According to G0W0@ωB97X-D3(BJ)//ωB97X-D3(BJ), gaseous SnMe3(NiPr2) (name: (diisopropylamido)trimethyltin) (remark: not checked against measurements) has an ionisation energy of occupied level 8, counted from the highest, degenerate levels grouped of 13.4 eV, an ionisation energy of occupied level 9, counted from the highest, degenerate levels grouped of 13.7 eV, an ionisation energy of occupied level 10, counted from the highest, degenerate levels grouped of 14.1 eV, an ionisation energy of occupied level 11, counted from the highest, degenerate levels grouped of 14.7 eV, an ionisation energy of occupied level 12, counted from the highest, degenerate levels grouped of 14.9 eV and an ionisation energy of occupied level 13, counted from the highest, degenerate levels grouped of 15.5 eV.
At the G0W0@ωB97X-D3(BJ)//ωB97X-D3(BJ) level, gaseous Sn(nBu)Cl3 (name: butyltrichlorotin) (remark: not checked against measurements) shows an ionisation energy of occupied level 8, counted from the highest, degenerate levels grouped of 13.5 eV, an ionisation energy of occupied level 9, counted from the highest, degenerate levels grouped of 13.8 eV, an ionisation energy of occupied level 10, counted from the highest, degenerate levels grouped of 14.7 eV, an ionisation energy of occupied level 11, counted from the highest, degenerate levels grouped of 15.5 eV, an ionisation energy of occupied level 12, counted from the highest, degenerate levels grouped of 16.4 eV and an ionisation energy of occupied level 13, counted from the highest, degenerate levels grouped of 17.0 eV.
According to G0W0@ωB97X-D3(BJ)//ωB97X-D3(BJ), gaseous SnMe(OH)3 (name: trihydroxo(methyl)tin) (remark: not checked against measurements) has an ionisation energy of occupied level 8, counted from the highest, degenerate levels grouped of 17.9 eV, an ionisation energy of occupied level 9, counted from the highest, degenerate levels grouped of 23.2 eV and an ionisation energy of occupied level 10, counted from the highest, degenerate levels grouped of 30.3 eV.
At the G0W0@ωB97X-D3(BJ)//ωB97X-D3(BJ) level, gaseous Zn(OAc)2 (name: bis(acetato)zinc) (remark: not checked against measurements) shows an ionisation energy of occupied level 8, counted from the highest, degenerate levels grouped of 15.9 eV, an ionisation energy of occupied level 9, counted from the highest, degenerate levels grouped of 16.4 eV, an ionisation energy of occupied level 10, counted from the highest, degenerate levels grouped of 16.4 eV, an ionisation energy of occupied level 11, counted from the highest, degenerate levels grouped of 17.3 eV, an ionisation energy of occupied level 12, counted from the highest, degenerate levels grouped of 17.5 eV and an ionisation energy of occupied level 13, counted from the highest, degenerate levels grouped of 17.9 eV.
At the G0W0@ωB97X-D3(BJ)//ωB97X-D3(BJ) level, gaseous In(CH2tBu)Cl2 (name: dichloro(neopentyl)indium) (remark: not checked against measurements) shows an ionisation energy of occupied level 8, counted from the highest, degenerate levels grouped of 14.0 eV, an ionisation energy of occupied level 9, counted from the highest, degenerate levels grouped of 14.5 eV, an ionisation energy of occupied level 10, counted from the highest, degenerate levels grouped of 14.7 eV, an ionisation energy of occupied level 11, counted from the highest, degenerate levels grouped of 15.9 eV, an ionisation energy of occupied level 12, counted from the highest, degenerate levels grouped of 18.4 eV and an ionisation energy of occupied level 13, counted from the highest, degenerate levels grouped of 22.1 eV.
At the G0W0@ωB97X-D3(BJ)//ωB97X-D3(BJ) level, gaseous SFCl (name: chlorofluorosulfur) (remark: not checked against measurements) shows an ionisation energy of occupied level 8, counted from the highest, degenerate levels grouped of 22.7 eV, an ionisation energy of occupied level 9, counted from the highest, degenerate levels grouped of 27.5 eV and an ionisation energy of occupied level 10, counted from the highest, degenerate levels grouped of 38.3 eV.
At the G0W0@ωB97X-D3(BJ)//ωB97X-D3(BJ) level, gaseous GaMeBr2 (name: dibromo(methyl)gallium) (remark: not checked against measurements) shows an ionisation energy of occupied level 8, counted from the highest, degenerate levels grouped of 22.9 eV, an ionisation energy of occupied level 9, counted from the highest, degenerate levels grouped of 23.7 eV, an ionisation energy of occupied level 10, counted from the highest, degenerate levels grouped of 24.2 eV, an ionisation energy of occupied level 11, counted from the highest, degenerate levels grouped of 27.3 eV and an ionisation energy of occupied level 12, counted from the highest, degenerate levels grouped of 27.3 eV.
According to G0W0@ωB97X-D3(BJ)//ωB97X-D3(BJ), gaseous SiF3(OH) (name: trifluoro(hydroxy)silane) (remark: not checked against measurements) has an ionisation energy of occupied level 8, counted from the highest, degenerate levels grouped of 21.1 eV, an ionisation energy of occupied level 9, counted from the highest, degenerate levels grouped of 33.1 eV, an ionisation energy of occupied level 10, counted from the highest, degenerate levels grouped of 38.1 eV and an ionisation energy of occupied level 11, counted from the highest, degenerate levels grouped of 38.9 eV.
According to G0W0@ωB97X-D3(BJ)//ωB97X-D3(BJ), gaseous S2F10 (name: disulfur decafluoride) (remark: not checked against measurements) has an ionisation energy of occupied level 8, counted from the highest, degenerate levels grouped of 20.4 eV, an ionisation energy of occupied level 9, counted from the highest, degenerate levels grouped of 22.0 eV, an ionisation energy of occupied level 10, counted from the highest, degenerate levels grouped of 22.9 eV, an ionisation energy of occupied level 11, counted from the highest, degenerate levels grouped of 25.9 eV, an ionisation energy of occupied level 12, counted from the highest, degenerate levels grouped of 27.1 eV and an ionisation energy of occupied level 13, counted from the highest, degenerate levels grouped of 38.3 eV.
At the G0W0@ωB97X-D3(BJ)//ωB97X-D3(BJ) level, gaseous GaMe2(NH2) (name: amidodimethylgallium) (remark: not checked against measurements) shows an ionisation energy of occupied level 8, counted from the highest, degenerate levels grouped of 21.9 eV, an ionisation energy of occupied level 9, counted from the highest, degenerate levels grouped of 24.8 eV, an ionisation energy of occupied level 10, counted from the highest, degenerate levels grouped of 25.4 eV and an ionisation energy of occupied level 11, counted from the highest, degenerate levels grouped of 26.3 eV.
According to G0W0@ωB97X-D3(BJ)//ωB97X-D3(BJ), gaseous AlCl3(NCMe) (name: (acetonitrile)trichloroaluminium) (remark: not checked against measurements) has an ionisation energy of occupied level 8, counted from the highest, degenerate levels grouped of 18.0 eV, an ionisation energy of occupied level 9, counted from the highest, degenerate levels grouped of 19.6 eV, an ionisation energy of occupied level 10, counted from the highest, degenerate levels grouped of 24.2 eV, an ionisation energy of occupied level 11, counted from the highest, degenerate levels grouped of 26.9 eV and an ionisation energy of occupied level 12, counted from the highest, degenerate levels grouped of 31.3 eV.
According to G0W0@ωB97X-D3(BJ)//ωB97X-D3(BJ), gaseous ZnMe(NMe2) (name: (dimethylamido)(methyl)zinc) (remark: not checked against measurements) has an ionisation energy of occupied level 8, counted from the highest, degenerate levels grouped of 15.0 eV, an ionisation energy of occupied level 9, counted from the highest, degenerate levels grouped of 15.3 eV, an ionisation energy of occupied level 10, counted from the highest, degenerate levels grouped of 16.7 eV, an ionisation energy of occupied level 11, counted from the highest, degenerate levels grouped of 16.7 eV, an ionisation energy of occupied level 12, counted from the highest, degenerate levels grouped of 16.7 eV and an ionisation energy of occupied level 13, counted from the highest, degenerate levels grouped of 19.9 eV.
According to G0W0@ωB97X-D3(BJ)//ωB97X-D3(BJ), gaseous TeH(NHMe) (name: hydrido(methylamido)tellurium) (remark: not checked against measurements) has an ionisation energy of occupied level 8, counted from the highest, degenerate levels grouped of 19.7 eV, an ionisation energy of occupied level 9, counted from the highest, degenerate levels grouped of 22.0 eV and an ionisation energy of occupied level 10, counted from the highest, degenerate levels grouped of 27.5 eV.